## BaVO2(SeO3)F (Pbca), (100) facet
r2SCAN results
r2SCAN molecular adsorption energy of H2: -0.07 eV

## Zr5Al4 (P6_3/mcm)
r2SCAN results
volume per atom: 19.9 Å^3/atom

## Zr3Ir3SiP2 (P-62m)
r2SCAN results
remark: the magnetic order is undecided
energy advantage of parallel spin alignment over the best alternative arrangement: 3 meV per magnetic atom

## CdSi2As3I (Ama2)
r2SCAN+rVV10 results
magnetization M: 0.00 μ_B/atom

## MnSbS2Br (C2/m)
r2SCAN+rVV10 results
bulk modulus B: 42 GPa

## SrIr2BeB (Fdd2)
r2SCAN results
formation enthalpy: -0.60 eV per atom

## Pd4AsSe7 (P21)
r2SCAN results
magnetization M: 0.00 μ_B/atom

## CdZnSeS (Pmn2_1)
r2SCAN results
mass density: 5.00 g cm⁻³
decomposition energy (negative if stable): 37 meV atom⁻¹
E_coh per atom: 2.84 eV per atom

## BiSe2 (P-3m1), (11-20) surface
r2SCAN+rVV10 results
electron work function: 4.94 eV

## Y18MnMo5O36 (P-1)
r2SCAN+U results
remark: the magnetic order is undecided
largest local moment: 3.40 μ_B
J_s: 0.10 T
energy advantage of parallel spin alignment over the best alternative arrangement: 0.0 meV per magnetic atom

## CsHf6N8 (P-3m1)
r2SCAN+rVV10 results
bulk modulus B: 112 GPa

## YPt2Cu7Au3 (Imm2)
r2SCAN results
mass density: 13.14 g cm⁻³
E_coh per atom: 4.36 eV per atom
DOS at the Fermi level: 0.327 per eV per atom

## Ag2CdGeO4 (I-42m)
r2SCAN results
magnetization M: 0.00 μ_B/atom

## Ag14Sb12O37 (R-3)
r2SCAN results
mass density: 7.01 g cm⁻³
decomposition energy (negative if stable): 41 meV atom⁻¹

## Y3Pd2 (R-3)
r2SCAN results
volume per atom: 24.5 Å^3/atom

## Pt2Ti4N3 (P-3m1), rich: N
PBEsol results
γ (most stable face and termination, N-rich limit): 1.28 J/m²
WF of the most easily formed facet in its most stable termination at the nitrogen-rich chemical potential limit: 4.54 eV

## Fe8Ga (P-3m1), (0001) facet
r2SCAN results
electron work function: 4.47 eV

## Y2Zr7P10 (C2/m)
a learned potential, on a structure that the potential relaxed and DFT didn't results
MLIP-relaxed volume (no DFT relaxation): 19.53 Å^3/atom
formation energy from a machine-learning potential on its own relaxed structure without DFT relaxation: -1.441 eV per atom
MLIP energy above competing phases (MLIP-relaxed structure, no DFT relaxation): 86 meV atom⁻¹

## Hg4CdTe5 (P2_1)
r2SCAN+rVV10 results
shear modulus of elasticity: 8 GPa
Young's modulus of elasticity: 21 GPa
lab value: Hg0.8Cd0.2Te (alloy, F-43m): Young's modulus = 48.1 GPa (single crystal, (111) face, Bridgman-grown)

## Li2NiCoO4 (P-1)
r2SCAN+U results
energy advantage of parallel spin alignment over the best alternative arrangement: -5 meV per magnetic atom

## CsTaTeO6 (P4_122), element: Cs
r2SCAN, harmonic results
square root of the one-axis MSD of cesium atoms at 298 K calculated with the r²SCAN functional: 0.141 Å

## MgBe2S3 (Cc)
HSE06 results
formation enthalpy: -1.26 eV per atom

## Ni7Si (P4/mmm), (113) facet
r2SCAN results
surface energy γ: 2.21 J/m²

## P4S3I2 (Pnma), (110) surface
r2SCAN+rVV10 results
surface energy γ: 0.17 J/m²

## LuScAl (P4mm)
r2SCAN results
mass density: 6.04 g cm⁻³
decomposition energy (negative if stable): 57 meV atom⁻¹
E_coh per atom: 4.28 eV per atom
DOS at the Fermi level: 0.49 per eV per atom

## Y2Sc2O4(OH)2Se (R-3m)
vdW-DF-cx results
calculated minimum vertical gap between the valence and conduction bands: 1.64 eV

## Pr2CuTaO6 (P2_1/c)
HSE06 results
remark: 4f levels left out
calculated band gap: 2.98 eV

## Mn2FeRh4Sb (Pmmn)
r2SCAN results
magnetization M: 1.74 μ_B/atom

## Ti3C2Bi (P6_3/mmc), (0001) facet
r2SCAN results
electron work function: 4.79 eV

## AgZn2AlTe4 (I-42m), interstitial H
the study of a defect (r2SCAN+rVV10, against HSE06's band edges) results
defect formation energy (DFE) with E_F at the center of the band gap, under defect-favoring growth conditions: 1.85 eV
formation energy of H_i⁺ at the VBM: 1.10 eV

## CdCoS2 (I-42d)
HSE06 results
calculated band gap: 3.04 eV

## HfRe (Pm-3m), (100) facet
r2SCAN results
surface energy γ: 2.87 J/m²